compound & symmetry & case & functional & remark & result \\
\hline
SiO$_2$/Si(001) & - & O atom (bonded to 2 Si at 1.61 to 1.62 Å with an angle of 132°; 4.5 Å from the defect's centre; 0.5 Å into the amorphous SiO2 from the interface) at In on Si's site with added H (charge 0; 3.2 Å into the Si from the interface) in a stack & HSE06 ΔSCF & atoms' shifts narrowly missed their lab check; one small model of the interface & core-level O 1s binding-energy shift (relative to the mean line inside the amorphous SiO2 without the defect) -0.85 eV \\
otherwise bare GaAs(111)A-(2 × 2) surface & - & reaction H2(g) + Cl* → H* + HCl(g) (exchange with a surface group; the molecule's H atom bonds to the surface group's Cl atom, and the rest of the molecule stays on the surface) at a surface Ga atom, co-adsorbed H on an adjacent As, slab supercell with 1.66 nm² surface area per side & r²SCAN+rVV10 & not checked against measurements & activation barrier (from the adsorbed state) 0.95 eV; transition-state energy (relative to the separated reactants) 0.87 eV; reverse barrier (from an intermediate) 0.63 eV; overall barrier (largest rise from any state to a later one, desorption included) 1.29 eV \\
rearranged form of bare β-Si3N4(0001) & - & one impact of a neutral 35 eV Ar atom, incident along the normal, aimed at a point 0.1 Å from the highest atom, which is N, on a line that passes 0.10 Å from N at the top and 1.47 Å from Si 0.6 Å below the top, slab at 0 K & r²SCAN molecular dynamics & not checked against measurements; the slab is thin for this impact; one trajectory, not a mean & kinetic energy of the reflected Ar 2.07 eV; share of its energy that the reflected Ar keeps 5.9 %; exit angle of the reflected Ar (from the normal) 24 degrees; scattering angle of the reflected Ar (from its incident direction) 156 degrees \\
bixbyite In$_2$O$_3$ & Ia$\bar{3}$ & substitutional As impurity at the O site, M$_{tot}$ = 0 μ_B at q = +5, M$_{tot}$ = 1 μ_B at q = +4, metastable state at q = +5 & HSE & it has rearranged away from the named sites; one charge is never the lowest (negative U); an unsure charge correction; one vibration describes it poorly; from an extrapolated curve; such barriers missed their lab check, and real ones can be far lower & classical capture barrier from the configuration-coordinate curves (electron capture at charge +5) 0.35 eV; Marcus capture barrier (electron capture at charge +5) 0.09 eV \\
polar orthorhombic (Pca21) HfO$_2$ with Sc on 6.25% of the cation sites and W on 3.12% of the cation sites & - & zero stress, single Hf$_{29}$Sc$_2$WO$_{64}$ SQS cell, homogeneous polarization switching with polar and spacer layers interchanged & DFT-LDA & not checked against measurements; another path to the same state is lower & switching barrier 123.1 meV per formula unit \\
V_O containing one H in a-SnO$_2$ & - & two H–Sn bonds (1.87 Å, 1.89 Å), first O neighbour of H at 2.41 Å, defect in the +1 charge state & r²SCAN & a learned potential made the glass; this method's wavenumbers just missed their lab check & highest harmonic wavenumber of H 1686 cm-1; Bader charge of H -0.46 e \\
dimerized Ge(100)-(2×1) with one OH at the same end of every dimer in the row and one H at the opposite end & - & etch step (*Ge)2(*GeH)Ge(OH) + H2O(g) + H2O(g) → (*Ge)(*GeH)Ge(OH)2 + *GeH + H2O(g) (H2O breaking the Ge-Ge back bond, with a second H2O as the proton's relay), at the Ge initially bonded to O at 1.80 Å and to Ge at 2.44, 2.45 and 2.52 Å, breaking its 2.45 Å bond, 1.28 nm² cell & r²SCAN+rVV10 & - & length of the new Ge-O bond in the product 1.78 Å; length of the new Ge-H bond in the product 1.54 Å \\
clean Cu$_2$O(111) slab & - & surface Cu atom (bonded to O; 1.1 Å below the adsorbate-free surface's top heavy atom; one of 4 alike) beside reacted 1,3-dimethylimidazol-2-ylidene (turned into C5H8N2O (with O from the slab, with no bond to the surface)), at a coverage of 0.81/nm² & r²SCAN on r²SCAN+rVV10 geometries & another termination may be more stable; the surface is metastable, as it has a lower form; includes a rearrangement of the slab; other products may be lower & Bader charge of Cu (ground state) 0.26 e; Bader charge of Cu (with the core hole, counting its charge) 0.77 e; range of the initial-state Cu 2p3/2 shifts over the like atoms (highest less lowest) 0.27 eV \\
amorphous In-Ga-Zn oxide (In:Ga:Zn = 1:2:1) & - & 99 O atoms, defect-free, quenched sample 7 & LAK on r²SCAN geometries & such values missed their lab check; a learned potential made the glass & mean size of the quadrupole coupling C_Q of ¹⁷O (over all) 3.83 MHz; mean size of the quadrupole coupling C_Q of ¹⁷O (over the 58 bonded to 3 metals) 4.81 MHz; mean size of the quadrupole coupling C_Q of ¹⁷O (over the 40 bonded to 4 metals) 2.47 MHz \\
Ru substituting for Si at the coincidence interface of Si-terminated CoSi2(111) with Ru(0001) & - & 1 solute per 0.86 nm², 7:13 surface unit cell match, twist angle 5.2°, Ru strain 2% and 2% & r²SCAN & this method missed its lab check; an idealized interface, with no sites tried inside the Ru; the conductor would break within itself first & Rice-Wang change in the work of separation per solute atom (negative if embrittling) (solute on the CoSi2 fracture surface) -0.71 eV; change in the work of separation per area (solute on the CoSi2 fracture surface) -0.13 J/m² \\
corundum (Al$_2$O$_3$) & - & substitutional Zr impurity at the Al site complexed with a substitutional Zr impurity at the Al site, charge -1, spin 1/2, about Ci symmetry, nucleus: O with 3 Al at 1.82 to 2.11 Å and 1 Zr at 2.15 Å, 2.15 Å from the atom with the most spin, mean of 2 alike & HSE & - & principal ¹⁷O hyperfine value (smallest in size) 1.18 MHz; principal ¹⁷O hyperfine value (middle in size) 1.64 MHz; principal ¹⁷O hyperfine value (largest in size) -10.4 MHz; core-polarization part of the isotropic ¹⁷O hyperfine coupling 2.27 MHz \\
gas-phase abstraction Cu(hfac)(cod) + OH → Cu(cyclo[CH2CH2CHCHCH2CHCHCH])(hfac) + H2O & - & cod: 1,5-cyclooctadiene, hfac: hexafluoroacetylacetonate & transition-state theory with Eckart tunneling on ωB97M-V//ωB97X-D3(BJ) & not checked against measurements; overstated, as the saddle lies below the reactants & log10 of the rate constant in cm³ molecule⁻¹ s⁻¹ (100 °C, high-pressure limit) -9.3; log10 of the rate constant in cm³ molecule⁻¹ s⁻¹ (200 °C, high-pressure limit) -9.3; log10 of the rate constant in cm³ molecule⁻¹ s⁻¹ (300 °C, high-pressure limit) -9.6; log10 of the rate constant in cm³ molecule⁻¹ s⁻¹ (400 °C, high-pressure limit) -10.0 \\